DFT results

DFT-PBEsol run on Na₁₀Ba₂O₇ (sodium barium oxide) (Cm) finished: density = 3.28 g/cm³
DFT-r2SCAN run on Cs2NaCrF5 (P4/mmm) finished: density = 4.28 g/cm³, energy above competing phases = 82 meV/atom, cohesive energy = 4.04 eV/atom
r²SCAN+rVV10 run on BiAgP₂S₆ (P-1) finished: density = 4.33 g/cm³, energy above competing phases = -11 meV/atom, cohesive energy = 3.48 eV/atom
DFT-r2SCAN run on LaIr₂P (lanthanum iridium phosphide) (P4/nmm) finished: density = 11.71 g/cm³, cohesive energy = 6.16 eV/atom, states at Fermi level = 0.72 per eV per atom
DFT-PBE run on HgAgSI (Pmma) finished: density = 6.30 g/cm³, energy above competing phases = -2 meV/atom, cohesive energy = 1.99 eV/atom [experiment: HgAgSI (high-temperature orthorhombic): density = 6.67 g/cm³ (directly measured density)]
r²SCAN+rVV10 run on dilead silicate (C2) finished: density = 6.22 g/cm³, cohesive energy = 5.21 eV/atom [experiment: Pb2SiO4 (P2/m): density = 7600 kg/m³, or 7.6 g/cm³]
r²SCAN+rVV10 run on RbAgHgTe₂ (rubidium silver mercury telluride) (Pnma) finished: density = 6.88 g/cm³, energy above competing phases = -3 meV/atom, cohesive energy = 2.49 eV/atom
DFT (LDA) run on intermetallic YNi₂Zn₂ (I4/mmm) finished: density = 7.54 g/cm³, states at Fermi level = 0.51 per eV per atom